DFT-r2SCAN run on O vacancy close to the interface of polar 4H-SiC surfaces with nitrided SiO₂, 0.6 Å into the amorphous SiO2 from interface 2, the C face, (000-1), of 4H-SiC against nitrided SiO2, total charge 0, reaction: Si-C + H2 → Si-H + H-C (remark: one path at one site in one model; may include a change elsewhere in the stack; the reactants have a lower arrangement; only H's modes are counted; not checked against measurements) finished: ΔZPE of the forward barrier for H = 0.024 eV, ZPE correction to the forward barrier (D) = 0.017 eV, zero-point vibrational energy correction to the reverse activation barrier, ordinary hydrogen (¹H) = -0.126 eV, zero-point correction to the reverse barrier with deuterium = -0.089 eV, zero-point energy of the products minus that of the reactants, with hydrogen = 0.150 eV, zero-point energy correction to the reaction energy, with deuterium = 0.106 eV
DFT-r2SCAN run on an O vacancy near the interface of orthorhombic Hf0.5Zr0.5O2(100) on amorphous Al2O3, 2.3 Å into the amorphous Al2O3 from interface 1, total charge 0, reaction: the O vacancy + H2 → 2 H on its cations (remark: one path at one site in one model; only H's modes are counted; not checked against measurements) finished: ΔZPE of the forward barrier for H = -0.061 eV, ZPE correction to the forward barrier (D) = -0.043 eV, zero-point vibrational energy correction to the reverse activation barrier, ordinary hydrogen (¹H) = -0.034 eV, zero-point correction to the reverse barrier with deuterium = -0.024 eV, zero-point energy of the products minus that of the reactants, with hydrogen = -0.027 eV, zero-point energy correction to the reaction energy, with deuterium = -0.019 eV
DFT-r2SCAN run on Ge dangling bond backed by two Si and one Ge near the interface of SiO₂ on relaxed Si₀.₅Ge₀.₅(001), 0.5 Å into the Si0.5Ge0.5 from interface 2, total charge 0, reaction: Ge-H → H in one of that atom's back bonds (remark: one path at one site in one model; the products have a lower arrangement; only H's modes are counted, with one too many at the saddle; the same calculation in HSE06 missed its lab check) finished: ΔZPE of the forward barrier for H = -0.051 eV, ZPE correction to the forward barrier (D) = -0.036 eV, zero-point vibrational energy correction to the reverse activation barrier, ordinary hydrogen (¹H) = -0.019 eV, zero-point correction to the reverse barrier with deuterium = -0.014 eV, zero-point energy of the products minus that of the reactants, with hydrogen = -0.031 eV, zero-point energy correction to the reaction energy, with deuterium = -0.022 eV
DFT-r2SCAN run on near-interface N dangling bond back-bonded to two Si and one Ga for Si₃N₄ on polar Al₀.₂₅Ga₀.₇₅N faces, 1.4 Å into the amorphous Si3N4 from interface 1, the metal face, (0001), of Al0.25Ga0.75N against Si3N4, total charge 0, reaction: N-H + H′2 → N-H′ + HH′ (remark: one path at one site in one model; more than one step, with one saddle converged; only H's modes are counted; not checked against measurements) finished: ΔZPE of the forward barrier for H = -0.114 eV, ZPE correction to the forward barrier (D) = -0.080 eV, zero-point vibrational energy correction to the reverse activation barrier, ordinary hydrogen (¹H) = -0.113 eV, zero-point correction to the reverse barrier with deuterium = -0.080 eV, zero-point energy of the products minus that of the reactants, with hydrogen = 0.000 eV, zero-point energy correction to the reaction energy, with deuterium = 0.000 eV
DFT-r2SCAN run on oxygen vacancy near the interface of (0001)-oriented GaN with Al₂SiO₅, 0.8 Å into the amorphous Al2SiO5 from interface 1, the Ga face, (0001), of GaN against Al2SiO5, total charge +2, reaction: H in the O vacancy + H on a nearby anion → the vacancy + H2 (remark: one path at one site in one model; the reactants have a lower arrangement; only H's modes are counted; not checked against measurements) finished: ΔZPE of the forward barrier for H = -0.154 eV, ZPE correction to the forward barrier (D) = -0.109 eV, zero-point vibrational energy correction to the reverse activation barrier, ordinary hydrogen (¹H) = -0.080 eV, zero-point correction to the reverse barrier with deuterium = -0.057 eV, zero-point energy of the products minus that of the reactants, with hydrogen = -0.074 eV, zero-point energy correction to the reaction energy, with deuterium = -0.053 eV
DFT-r2SCAN run on Si dangling bond bonded back to two Si atoms and one O atom near the interface between SiO₂ and Si(001), model 3, 0.7 Å into the Si from interface 2, total charge -1, reaction: Si-H → H in one of that atom's back bonds (remark: one path at one site in one model; a carrier stays in the bands, so the reacting atoms have another charge; only H's modes are counted, with one too many at the saddle; the same calculation in HSE06 missed its lab check) finished: ΔZPE of the forward barrier for H = -0.048 eV, ZPE correction to the forward barrier (D) = -0.034 eV, zero-point vibrational energy correction to the reverse activation barrier, ordinary hydrogen (¹H) = -0.013 eV, zero-point correction to the reverse barrier with deuterium = -0.009 eV, zero-point energy of the products minus that of the reactants, with hydrogen = -0.035 eV, zero-point energy correction to the reaction energy, with deuterium = -0.025 eV
DFT-r2SCAN run on Ga dangling bond back-bonded to three As atoms near the Al₂O₃/In₀.₅Ga₀.₅As(110) interface, 1.2 Å into the In0.5Ga0.5As from interface 1, the upper (110) face of In0.5Ga0.5As against Al2O3, total charge 0, reaction: Ga-H + H′2 → Ga-H′ + HH′ (remark: one path at one site in one model; only H's modes are counted, with one too many at the saddle; not checked against measurements) finished: ΔZPE of the forward barrier for H = 0.031 eV, ZPE correction to the forward barrier (D) = 0.022 eV, zero-point vibrational energy correction to the reverse activation barrier, ordinary hydrogen (¹H) = 0.055 eV, zero-point correction to the reverse barrier with deuterium = 0.039 eV, zero-point energy of the products minus that of the reactants, with hydrogen = -0.025 eV, zero-point energy correction to the reaction energy, with deuterium = -0.017 eV
DFT-r2SCAN run on near-interfacial O vacancy in the am-Al₂O₃/ZnO(112̄0) heterostructure, 2.1 Å into the amorphous Al2O3 from interface 1, total charge 0, reaction: the O vacancy + H2 → 2 H on its cations (remark: one path at one site in one model; may include a change elsewhere in the stack; only H's modes are counted; not checked against measurements) finished: ΔZPE of the forward barrier for H = -0.149 eV, ZPE correction to the forward barrier (D) = -0.105 eV, zero-point vibrational energy correction to the reverse activation barrier, ordinary hydrogen (¹H) = -0.166 eV, zero-point correction to the reverse barrier with deuterium = -0.117 eV, zero-point energy of the products minus that of the reactants, with hydrogen = 0.017 eV, zero-point energy correction to the reaction energy, with deuterium = 0.012 eV
DFT-r2SCAN run on Ga dangling bond back-bonded to three As atoms near the HfO₂/GaAs(110) interface, 1.0 Å into the GaAs from interface 1, the upper (110) face of GaAs against HfO2, total charge 0, reaction: Ga-H → bare Ga + H in a nearby bond (remark: one path at one site in one model; the bonds that change differ from those named; only H's modes are counted; not checked against measurements) finished: ΔZPE of the forward barrier for H = -0.050 eV, ZPE correction to the forward barrier (D) = -0.036 eV, zero-point vibrational energy correction to the reverse activation barrier, ordinary hydrogen (¹H) = -0.054 eV, zero-point correction to the reverse barrier with deuterium = -0.038 eV, zero-point energy of the products minus that of the reactants, with hydrogen = 0.004 eV, zero-point energy correction to the reaction energy, with deuterium = 0.003 eV
DFT-r2SCAN run on near-interface Si dangling-bond defect (two Ge neighbors, one Si neighbor) in HfO₂/SiO₂/strained Si₀.₇₅Ge₀.₂₅(001) (lattice-matched in plane to Si), 0.6 Å into the Si0.75Ge0.25 from interface 4, the lower (001) face of Si0.75Ge0.25 against SiO2, total charge -1, reaction: Si-H → bare Si + H in a nearby bond (remark: one path at one site in one model; the bonds that change differ from those named; only H's modes are counted; the same calculation in HSE06 missed its lab check) finished: ΔZPE of the forward barrier for H = -0.128 eV, ZPE correction to the forward barrier (D) = -0.091 eV, zero-point vibrational energy correction to the reverse activation barrier, ordinary hydrogen (¹H) = -0.115 eV, zero-point correction to the reverse barrier with deuterium = -0.081 eV, zero-point energy of the products minus that of the reactants, with hydrogen = -0.013 eV, zero-point energy correction to the reaction energy, with deuterium = -0.010 eV
DFT-r2SCAN run on a regular Si-O bond near the interface of HfO2 on Si(001), 0.4 Å into the Si from interface 1, the upper (001) face of Si against HfO2, total charge 0, reaction: Si-O + H2O → Si-OH + H-O (remark: one path at one site in one model; the bonds that change differ from those named; only H's modes are counted, with one too many at the saddle; not checked against measurements) finished: ΔZPE of the forward barrier for H = -0.080 eV, ZPE correction to the forward barrier (D) = -0.056 eV, zero-point vibrational energy correction to the reverse activation barrier, ordinary hydrogen (¹H) = -0.047 eV, zero-point correction to the reverse barrier with deuterium = -0.033 eV, zero-point energy of the products minus that of the reactants, with hydrogen = -0.033 eV, zero-point energy correction to the reaction energy, with deuterium = -0.023 eV
DFT-r2SCAN run on an O vacancy near the interface of orthorhombic Hf0.5Zr0.5O2(100) on amorphous SiO2, 3.0 Å into the orthorhombic Hf0.5Zr0.5O2 from interface 1, total charge +2, reaction: H in the O vacancy + H on a nearby anion → the vacancy + H2 (remark: one path at one site in one model; the reactants have a lower arrangement; only H's modes are counted; not checked against measurements) finished: ΔZPE of the forward barrier for H = -0.101 eV, ZPE correction to the forward barrier (D) = -0.071 eV, zero-point vibrational energy correction to the reverse activation barrier, ordinary hydrogen (¹H) = -0.079 eV, zero-point correction to the reverse barrier with deuterium = -0.056 eV, zero-point energy of the products minus that of the reactants, with hydrogen = -0.022 eV, zero-point energy correction to the reaction energy, with deuterium = -0.015 eV
rev-vdW-DF2 run on elementary step Rh(CH₂CHCH₂)₃* + * → Rh(CH₂CHCH₂)₂(CH₂CHCH)* + H* on Rh(111) (remark: the barrier may be far too high, as the path may not begin at the reactant's lowest pose; it probably has a faster way to split) finished: zero-point energy contribution to the forward activation barrier = -0.09 eV
DFT-r2SCAN run on near-interface Ge dangling bond backed by three Ge, GeO₂ on Ge(001), 1.5 Å into the Ge from interface 2, total charge 0, reaction: Ge-H → H in one of that atom's back bonds (remark: one path at one site in one model; only H's modes are counted, with one too many at the saddle; not checked against measurements) finished: ΔZPE of the forward barrier for H = -0.029 eV, ZPE correction to the forward barrier (D) = -0.020 eV, zero-point vibrational energy correction to the reverse activation barrier, ordinary hydrogen (¹H) = -0.008 eV, zero-point correction to the reverse barrier with deuterium = -0.005 eV, zero-point energy of the products minus that of the reactants, with hydrogen = -0.021 eV, zero-point energy correction to the reaction energy, with deuterium = -0.015 eV
r²SCAN+rVV10 run on O vacancy in the near-interface region of amorphous HfO₂ on a single MoS₂ layer, 2.1 Å into the amorphous HfO2 from interface 1, total charge +2, reaction: H in the O vacancy + H on a nearby anion → the vacancy + H2 (remark: one path at one site in one model; only H's modes are counted; not checked against measurements) finished: ΔZPE of the forward barrier for H = -0.127 eV, ZPE correction to the forward barrier (D) = -0.090 eV, zero-point vibrational energy correction to the reverse activation barrier, ordinary hydrogen (¹H) = -0.086 eV, zero-point correction to the reverse barrier with deuterium = -0.061 eV, zero-point energy of the products minus that of the reactants, with hydrogen = -0.042 eV, zero-point energy correction to the reaction energy, with deuterium = -0.029 eV
DFT-r2SCAN run on O vacancy near the interface of SiO₂ on the polar faces of Al₀.₂₅Ga₀.₇₅N, 1.4 Å into the amorphous SiO2 from interface 1, the metal face, (0001), of Al0.25Ga0.75N against SiO2, total charge 0, reaction: among the atoms of the O vacancy + H2, a step that breaks Al-O, Si-Si and H-H and forms Ga-O, Ga-O, Ga-H, Si-H and Si-H (remark: one path at one site in one model; a more direct path may be much lower; may include a change elsewhere in the stack; only H's modes are counted; not checked against measurements) finished: ΔZPE of the forward barrier for H = 0.004 eV, ZPE correction to the forward barrier (D) = 0.003 eV, zero-point vibrational energy correction to the reverse activation barrier, ordinary hydrogen (¹H) = -0.065 eV, zero-point correction to the reverse barrier with deuterium = -0.046 eV, zero-point energy of the products minus that of the reactants, with hydrogen = 0.068 eV, zero-point energy correction to the reaction energy, with deuterium = 0.048 eV
DFT-r2SCAN run on a regular Si-O bond near the interface of HfO2/SiO2 on Si(110), 1.0 Å into the amorphous SiO2 from interface 1, the upper (110) face of Si against SiO2, total charge 0, reaction: among the atoms of Si-O + HF, a step that breaks O-H and F-H and forms O-H, Si-F, O-Hf and Si-F (remark: one path at one site in one model; a more direct path may be much lower; only H's modes are counted, with one too many at the saddle; not checked against measurements) finished: ΔZPE of the forward barrier for H = -0.051 eV, ZPE correction to the forward barrier (D) = -0.036 eV, zero-point vibrational energy correction to the reverse activation barrier, ordinary hydrogen (¹H) = -0.118 eV, zero-point correction to the reverse barrier with deuterium = -0.084 eV, zero-point energy of the products minus that of the reactants, with hydrogen = 0.067 eV, zero-point energy correction to the reaction energy, with deuterium = 0.048 eV
rev-vdW-DF2 run on reaction Cu(acac)2* → Cu(acac)* + acac* on the Al-terminated θ-CuAl₂(001) surface predosed with 2.7 CH₃CH(CH₂)CH₃ per nm², 1.83 nm² cell, acac: acetylacetonate (remark: the surface itself rearranges; the layer rearranges into a higher form than its reference, and a lower one may exist; the search may have missed a lower arrangement of the layer) finished: zero-point energy contribution to the forward activation barrier = -0.01 eV